When YSH in P6$_3$/mmc is calculated with HSE06 hybrid DFT, the formation energy is -1.74 eV/atom.
We ran DFT (PBEsol) on HfGeTe in P4/nmm and found that its formation energy is -0.74 eV/atom.